According to r2SCAN, AgZn2AlS4 (space group I-4, no. 82) has a bulk modulus K of 76 GPa. At the r²SCAN+rVV10 level, Ag2MgSnSe4 (space group I-42m, no. 121) shows a bulk modulus K of 52 GPa. At the r2SCAN level, Mo5B6 (space group Cmmm, no. 65) shows a bulk modulus K of 324 GPa. At the r2SCAN level, HfFe3Co8Ga4 (space group R-3m, no. 166) shows a bulk modulus K of 193 GPa.